Computed values

SnIn₄ (space group I4/m)
functional: PBEsol
net magnetic moment μ: 0.0 μB per atom

Mg₂NaRbF₆ (space group R3)
functional: PBEsol
electronic contribution to the dielectric constant: 2.11
minimum optical phonon frequency at q = 0: 57 cm-1
maximum phonon frequency ω_max at Γ (with NAC): 541 cm-1
frequency of Na vibrating in phase with its periodic images: 119 cm-1

SbSCl (space group Pna2₁)
functional: r²SCAN+D4 with independent particles and r²SCAN+D4's gap, where absorption reaches 1 per μm
remark: by direct transitions alone, 0.38 eV above the indirect gap
photon energy at which the absorption coefficient reaches 1 μm⁻¹: 2.34 eV

LiGeBr₃ (space group R-3)
functional: r²SCAN+rVV10
atomic volume: 26 Å³/atom

MnNiTl₂O₆ (space group R-3)
functional: r²SCAN+U
theoretical density: 9.26 g cm⁻³
energy above the convex hull of competing phases: 40 meV/atom

Li₂NH₂Br (space group Pmmn)
functional: HSE06+D3
calculated bandgap: 5.0 eV

V₂O₅ (space group C2/c)
functional: r²SCAN+rVV10
formation energy: -2.5 eV atom⁻¹
experiment: V2O5 (Pmmn): formation enthalpy = -373 kcal/mol (298 K)

CrLiS₂ (space group P-3m1)
functional: r²SCAN+rVV10
net magnetic moment μ: 0.0 μB per atom